1. CdHBr in P1: PBEsol (remark: doubtful) lattice constant c 11.95 Å
2. Ru2Ga3 in I4/mmm, +0.75% uniaxial strain along [100]: r2SCAN lattice constant c 14.21 Å, density 9.885 g/cm³, mean distance to the nearest neighbour 2.579 Å, shortest distance from Ru to its first shell of neighbours 2.558 Å, longest distance from Ru to its first shell of neighbours 3.134 Å, mean transverse strain -0.230 %
3. Ta3In in P4/mmm, +1.2% biaxial strain in the (100) plane: r2SCAN lattice constant c 6.435 Å, density 14.42 g/cm³, mean distance to the nearest neighbour 2.875 Å, shortest distance from Ta to its first shell of neighbours 2.838 Å, longest distance from Ta to its first shell of neighbours 3.472 Å, strain normal to the (100) plane -1.221 %
4. Zn3Mg2SSe4 in R3m, (10-10) in-plane biaxial strain of -1.6%: HSE06 lattice constant c 49.21 Å, density 4.226 g/cm³, mean distance to the nearest neighbour 2.442 Å, shortest distance from Zn to its first shell of neighbours 2.332 Å, longest distance from Zn to its first shell of neighbours 2.479 Å, strain normal to the (10-10) plane 1.421 %
5. PtNi in R-3m, -1% biaxial strain in the (11-20) plane: r2SCAN lattice constant c 12.59 Å, density 15.94 g/cm³, mean distance to the nearest neighbour 2.604 Å, shortest distance from Ni to its first shell of neighbours 2.604 Å, longest distance from Ni to its first shell of neighbours 2.722 Å, strain normal to the (11-20) plane 0.829 %
6. Zn5SSe4 in R3m, -2.4% biaxial strain in the (11-20) plane: PBEsol lattice constant c 47.16 Å, density 5.315 g/cm³, mean distance to the nearest neighbour 2.371 Å, shortest distance from S to its first shell of neighbours 2.294 Å, longest distance from S to its first shell of neighbours 2.369 Å, strain normal to the (11-20) plane 1.982 %
7. mercury tin fluoride (HgSnF6) in R-3: PBEsol lattice constant c 15.01 Å, density 5.698 g/cm³, mean distance to the nearest neighbour 2.024 Å
8. alpha-Ga2O3, (10-10) in-plane biaxial strain of +2%: r2SCAN lattice constant c 13.74 Å, density 6.253 g/cm³, mean distance to the nearest neighbour 1.936 Å, shortest distance from Ga to its first shell of neighbours 1.933 Å, longest distance from Ga to its first shell of neighbours 2.117 Å, strain normal to the (10-10) plane -1.500 % [experiment: unstrained Ga2O3 (corundum, R-3c): a = 4.982, c = 13.439 Å; unstrained Ga2O3 (α, R-3c): density 6.44 g/cm³ (X-ray density)]
9. CdBaOPo in P63mc, (10-10) in-plane biaxial strain of +2.25%: r2SCAN lattice constant c 13.80 Å, density 6.473 g/cm³, mean distance to the nearest neighbour 2.456 Å, shortest distance from Ba to its first shell of neighbours 2.636 Å, longest distance from Ba to its first shell of neighbours 2.682 Å, strain normal to the (10-10) plane -1.867 %
10. FrRbNa2OBr2 in I4mm: r2SCAN (remark: doubtful: two programs disagree under PBEsol) lattice constant c 18.15 Å
11. Ga9NAs8 in P31m, (10-10) in-plane biaxial strain of +0.8%: r2SCAN lattice constant c 9.666 Å, density 5.336 g/cm³, mean distance to the nearest neighbour 2.312 Å, shortest distance from N to its first shell of neighbours 2.057 Å, longest distance from N to its first shell of neighbours 2.067 Å, strain normal to the (10-10) plane -0.452 %
12. Rh2PdZn3 in P4/mmm, +0.5% biaxial strain in the (100) plane: r2SCAN lattice constant c 9.022 Å, density 10.40 g/cm³, mean distance to the nearest neighbour 2.585 Å, shortest distance from Pd to its first shell of neighbours 2.636 Å, longest distance from Pd to its first shell of neighbours 2.636 Å, strain normal to the (100) plane -0.602 %